First-principles data

Calculations on the (0001) surface of Sc6O (P-31m) (ending in half a plane of O over 3 Sc) with DFT (r2SCAN) yield an outer atoms move out from slab middle (O) of -0.36 Å.
Calculations on the (112) surface of Ce1 In4 Pd1 (Cmcm) (top layer In, then Pd and CeIn2) with DFT (r2SCAN) yield an outer atoms move out from slab middle (In) of -0.01 Å.
Calculations on the (010) surface of O5 P2 (Fdd2) (top layer O, then P) with DFT (r2SCAN) yield an outer atoms move out from slab middle (O) of -0.06 Å.
Calculations on the (116) surface of Si1 Te1 Th1 (I4/mmm) (top layer Te, then Th) with r2SCAN+rVV10 yield an outer atoms move out from slab middle (Te) of 0.05 Å.
Calculations on the (101) surface of tetragonal ZrO2 (top layer O, then O and 2 Zr) with DFT (r2SCAN) yield an outer atoms move out from slab middle (O) of 0.01 Å.
With DFT (r2SCAN), we obtain for the (001) surface of Ni2 P1 Sn1 (Pnma) (top layer Ni (out of 4 Ni), then SnP, 3 Ni (out of 4 Ni) and SnP) an outer atoms move out from slab middle (Ni) of -0.20 Å.
Calculations on the (101) surface of Ruddlesden-Popper Sr3Fe2O6 (top layer FeO, then O) with r2SCAN+U yield an outer atoms move out from slab middle (Fe) of -0.14 Å and an outer atoms move out from slab middle (O) of 0.09 Å.
With DFT (r2SCAN), we obtain for the (010) surface of La1 P3 Si1 (P21/c) (top layer P, then La) an outer atoms move out from slab middle (P) of 0.11 Å.
Calculations on the (010) surface of C1 Cl18 Rb4 Zr6 (C2/m) (top layer Cl, then 2 Cl) with r2SCAN+rVV10 yield an outer atoms move out from slab middle (Cl) of -0.02 Å.
With r2SCAN+rVV10, we obtain for the (101) surface of δ-GeS2 (top layer S, then S and Ge) an outer atoms move out from slab middle (S) of -0.31 Å.
With DFT (r2SCAN), we obtain for the (001) surface of Hf3 Ni1 Sb7 (Pnma) (top layer Sb, then HfNiSb, Sb and Sb) an outer atoms move out from slab middle (Sb) of 0.11 Å.
Calculations on the (10-10) surface of Ta6CN2 (P-31m) (ending in Ta2N over Ta2C) with DFT (r2SCAN) yield an outer atoms move out from slab middle (Ta) of -0.15 Å and an outer atoms move out from slab middle (N) of -0.01 Å.
Calculations on the (0001) surface of C2 N1 V6 (P-31m) (top layer a half layer of N, then 3 V) with DFT (r2SCAN) yield an outer atoms move out from slab middle (N) of -0.23 Å.
With DFT (r2SCAN), we obtain for the (10-10) surface of S1 Sb3 Zr5 (P63/mcm) (top layer Sb, then Zr) an outer atoms move out from slab middle (Sb) of 0.14 Å.
With DFT (r2SCAN), we obtain for the (111) surface of Ag1 Ca2 Si3 (Fmmm) (top layer AgSi, then 2 Ca) an outer atoms move out from slab middle (Si) of 0.07 Å and an outer atoms move out from slab middle (Ag) of -0.24 Å.
Calculations on the (001) surface of BaPd2Si2 (Cmcm) (ending in half a plane of Ba over Si) with DFT (r2SCAN) yield an outer atoms move out from slab middle (Ba) of -0.38 Å.
Calculations on the (0001) surface of B4 Rh5 (P63/mmc) (top layer Rh, then B) with DFT (r2SCAN) yield an outer atoms move out from slab middle (Rh) of 0.00 Å.
With r2SCAN+rVV10, we obtain for the (001) surface of La1 O1 Sr1 (C2/m) (top layer LaO, then Sr, Sr, LaO and LaO) an outer atoms move out from slab middle (O) of -0.01 Å and an outer atoms move out from slab middle (La) of -0.07 Å.
Calculations on the (101) surface of Cu1 Ga1 Hg2 Se4 (I-42m) (top layer a half layer of Cu, then Se) with r2SCAN+rVV10 yield an outer atoms move out from slab middle (Cu) of -1.14 Å.
Calculations on the (0001) surface of GdAl2Si2 (P-3m1) (ending in Al over Si) with DFT (r2SCAN) yield an outer atoms move out from slab middle (Al) of -0.11 Å.
Calculations on the (001) surface of Ge1 O6 S2 (P21/c) (top layer a half layer of O, then S, O, O, Ge, O, O, S and 2 O) with DFT (r2SCAN) yield an outer atoms move out from slab middle (O) of 0.29 Å.
With r2SCAN+rVV10, we obtain for the (011) surface of P1 S4 Tl3 (Pnma) (top layer S, then S) an outer atoms move out from slab middle (S) of 0.01 Å.
With DFT (r2SCAN), we obtain for the (10-11) surface of rhombohedral Ni3Se2 (top layer NiSe, then Ni) an outer atoms move out from slab middle (Ni) of -0.17 Å and an outer atoms move out from slab middle (Se) of 0.08 Å.
With DFT (r2SCAN), we obtain for the (110) surface of Zr2Pd2Au (Cmcm) (ending in Pd over Zr) an outer atoms move out from slab middle (Pd) of -0.22 Å.
With DFT (r2SCAN), we obtain for the (110) surface of Ag4 Sc3 (I4/mmm) (top layer Ag4 Sc3, then Ag4 Sc3) an outer atoms move out from slab middle (Ag) of -0.05 Å and an outer atoms move out from slab middle (Sc) of -0.04 Å.
Calculations on the (001) surface of Ba3Ge2B6O16 (P-1) (ending in O over Ge, O, O and O) with DFT (r2SCAN) yield an outer atoms move out from slab middle (O) of -0.03 Å.
Calculations on the (010) surface of C10H12CuN4O4 (P21/c) (top layer H, then C, H, C, H, C and N) with r2SCAN+rVV10 yield an outer atoms move out from slab middle (H) of -0.06 Å.
With DFT (r2SCAN), we obtain for the (010) surface of B4 H16 K1 Yb1 (C2/c) (top layer 2 H, then 2 H, a half layer of H, 2 B and 2 H) an outer atoms move out from slab middle (H) of -0.06 Å.
With DFT (r2SCAN), we obtain for the (10-10) surface of Ag1 Ba6 Pd2 (P-31m) (top layer a half layer of Ba2Ag, then Ba2Pd) an outer atoms move out from slab middle (Ba) of -0.18 Å and an outer atoms move out from slab middle (Ag) of -0.16 Å.
With DFT (r2SCAN), we obtain for the (101) surface of Au1 Ba1 (Pnma) (top layer Ba, then Au1 Ba1) an outer atoms move out from slab middle (Ba) of -0.14 Å.
With DFT (r2SCAN), we obtain for the (010) surface of Cu1 Rb1 S3 U1 (Cmcm) (top layer Rb, then 2 S) an outer atoms move out from slab middle (Rb) of -0.41 Å.
Calculations on the (10-10) surface of As1 Be1 Na1 (P63/mmc) (top layer Be (out of BeAs), then As (out of BeAs) and 2 Na) with DFT (r2SCAN) yield an outer atoms move out from slab middle (Be) of -0.35 Å.